Computed values

We ran HSE03 on the (001) surface of Nb6Mo5Ge in Immm (20.3 Å film) and found that its DOS near E_F (about ±0.2 eV) is 0.587 states/eV per atom.
When Sb-site As (site 1 of 3) in Al₂PSb in No. 8 (5.56% As doping) is calculated with HSE12s, the calculated maximum bandgap in the neighbourhood of the Fermi energy is 1.361 eV and the calculated energy separation between the highest filled and lowest empty states is 1.361 eV.
When the (110) surface of Fr3Bi in Fm-3m (6.6 Å film) is calculated with r2SCAN+SOC (remark: doubtful), the DOS near E_F (about ±0.2 eV) is 0.569 states/eV per atom.
When Pt4Zn2InGa in Amm2 is calculated with PET-OMAD-S (machine-learned potential), the bulk modulus is 177 GPa.
When Zn-site Cu in YZnGa in No. 186 (1 out of 8) is calculated with r2SCAN meta-GGA, the cell length a is 4.362 Å, the lattice parameter c is 7.244 Å, the average distance from the impurity site to the 3 nearest atoms is 2.531 Å and the lattice volume change on a per-atom basis is -0.299 %.
We ran r2SCAN+rVV10 on a (110)-oriented TiTaWRu surface in No. 99 (d_slab = 8.9 Å) and found that its work function φ is 4.72 eV.
When a (110)-oriented Sc₂ZrZn surface in No. 123 (d_slab = 9.0 Å) is calculated with HISS (remark: doubtful: it includes the strain energy of another functional's geometry), the specific surface energy is 1.30 J/m².
We ran r2SCAN meta-GGA on the (110) surface of La2InGa in Fm-3m (16.2 Å film) and found that its nearest-neighbor distance averaged over all atoms is 3.315 Å, its vertical distance between the film's topmost and bottommost nuclei is 13.97 Å and its smallest interatomic separation is 3.301 Å.
We ran vdW-DF2 on a thin film exposing the (100) face of BaMnFeP₂ (approx. thickness 8 Å, V instead of the outermost Mn) and found that its DOS near E_F (about ±0.2 eV) is 0.665 states/eV per atom, its spin polarisation of the electronic states near the Fermi level is -22.28 % and its maximum local spin moment is 1.947 μ_B.
When a (112̄0)-oriented ε-trinickel nitride surface (d_slab = 9.1 Å) is calculated with HSE06 hybrid DFT, the calculated band-gap energy is 0.00 eV.
When vanadium-site Sc in wolframite-type indium orthovanadate (1 out of 4) is calculated with HSE06 hybrid DFT, the cell length a is 4.691 Å, the unit-cell edge length b is 5.803 Å, the lattice parameter c is 5.340 Å, the average distance from the impurity site to the 6 nearest atoms is 2.118 Å and the lattice volume change on a per-atom basis is 10.39 %.
We ran r2SCAN meta-GGA on a (112̄0)-oriented Zr₂TaSiC₄ surface in No. 156 (d_slab = 8.5 Å) and found that its work function φ is 3.19 eV.